amorphous InGaZnO4, Ga atom (bonded to 5 O at 1.88 to 1.97 Å), defect-free, quenched sample 7; DFT (r2SCAN) (remark: such values missed their lab check; a learned potential made the glass); NQCC C_Q for Ga-71 15.4 MHz; ηQ 0.13